According to r²SCANh, PbZnLi₂O₄ (I4̄2m) has a computed energy gap of 2.10 eV.

At the DFT (r2SCAN) level, Cd₃Be₂STe₄ (Imm2) (P = 6 GPa) shows a computed lowest direct bandgap of 1.667 eV.

According to PET-OMat-S (machine-learned potential), Ga₂Mo₅Hf (P4̄m2) (in the HfCr₅Ga₂ lattice) has a lowest zone-centre optic mode frequency (negative when imaginary) of 148.2 cm^-1.

At the LAK level, BaSrWAlO6 (F-43m) shows a mean atomic volume of 12.3 Å3/atom.

At the r²SCAN+SOC level, Mo₂CaBaN₂ (P4̄m2) shows an average DOS within approximately ±0.2 eV of the Fermi level of 0.352 states/eV per atom.

At the DFT (PBEsol) level, Zn₅PdNi (P4/mmm) shows a compression modulus of 123 GPa.

According to DFT (PBEsol), AlIn₂Sb₃ (Cmc2₁) has a mean atomic volume of 32.6 Å3/atom.

According to hybrid DFT (HSE06), CdRbClBr₂ (P2₁/m) has a computed lowest direct bandgap of 4.326 eV.

At the DFT (PBEsol) level, NbTaGe₂Si₂ (Amm2) (remark: without LO-TO splitting) shows a highest phonon wavenumber at q = 0 (without LO–TO splitting) of 312 cm^-1.

At the MACE-MPA-0 (machine-learned potential) level, Ni₂Mg₂Ca (I4/mmm) shows a formation enthalpy of -0.10 eV atom⁻¹.

At the PET-OMat-S (machine-learned potential) level, CoMnSrP₂ (I4̄m2) shows a lowest zone-centre optic mode frequency (negative when imaginary) of 111.3 cm^-1.

At the DFT (r2SCAN) level, AuCa₂O₂I (R3̄m) shows a mean atomic volume of 21.6 Å3/atom.

According to MACE-MPA-0 (machine-learned potential), Hf2CP (P63/mmc) has a lowest zone-centre optic mode frequency (negative when imaginary) of 67.07 cm^-1.

According to MACE-MPA-0 (machine-learned potential), ScNbSn (P4/nmm) (remark: without LO-TO splitting) has a highest phonon wavenumber at q = 0 (without LO–TO splitting) of 209 cm^-1.

According to SCAN, Ni₂PdTaGe₂ (P4mm) has a magnetization M of 0.11 μ_B/atom.

At the DFT (PBEsol) level, In₂Ag₂Se₃S (C2) shows a mean atomic volume of 26.3 Å3/atom.

According to DFT (PBEsol), magnesium gallium oxide (MgGa₂O₄) (Cmcm) (remark: doubtful) has a directionally averaged hole effective mass (harmonic mean) of 1.540 m₀.

According to MACE-MPA-0 (machine-learned potential), PdMgBa₂ (R3m) has a lowest zone-centre optic mode frequency (negative when imaginary) of 51.01 cm^-1.

According to HSE12, ScZrAu6 (P4/mmm) has an average DOS within approximately ±0.2 eV of the Fermi level of 0.540 states/eV per atom.

At the DFT (LDA) level, CdZn₂Se₂Te (Cmc2₁) shows a directionally averaged hole effective mass (harmonic mean) of 0.195 m₀.

At the hybrid DFT (HSE06) level, BeCdSn2P4 (I-4) shows a computed energy gap of 1.62 eV.

At the hybrid DFT (HSE06) level, Ni₂HfMg (Cmmm) shows a computed energy gap of 0.00 eV.

As measured, PtNb (phase not stated) has a band gap of 0 eV (a metal, no gap). At the hybrid DFT (HSE06) level, PtNb (P4/nmm) shows a computed energy gap of 0.00 eV.

When SiC (P63mc) is measured, the Young's modulus is 440 GPa (mixed 4H and 6H, ceramic, 1 wt% C added, 0.22 wt% O in powder, mainly 6H), the C11 is 502 GPa (hexagonal (4H, 6H), single crystal, one value given for both 4H and 6H), the C12 is 95 GPa (hexagonal (4H, 6H), single crystal, one value given for both 4H and 6H), the C13 is 56 GPa (hexagonal (4H, 6H), single crystal, one value given for both 4H and 6H) and the C33 is 565 GPa (hexagonal (4H, 6H), single crystal, one value given for both 4H and 6H). When SiC (phase not stated) is measured, the shear modulus is 168.3 GPa (298 K, sample density 3.128 g/cm3). According to PET-OMAD-S (machine-learned potential), 4H-carborundum has a G_Hill of 176.9 GPa, a modulus of elasticity (Hill average) of 415.5 GPa, an elastic modulus C11 of 474.1 GPa, an elastic modulus C12 of 111.9 GPa, an elastic modulus C13 of 53.33 GPa and an elastic modulus C33 of 530.9 GPa.